Simulation summary

LuGa3 in #221, neutral V_Ga, 32-atom cell; r2SCAN meta-GGA (remark: doubtful); near-Fermi-level density of states (DOS, window half-width ≈ 0.4 eV) 0.344 states/eV per atom
HgSe in P3221; DFT (PBE); formation energy per atom -0.21 eV atom⁻¹; vs lab value: HgSe (F-43m): formation enthalpy = -10.35 kcal/mol, or -0.2244 eV/atom (298 K)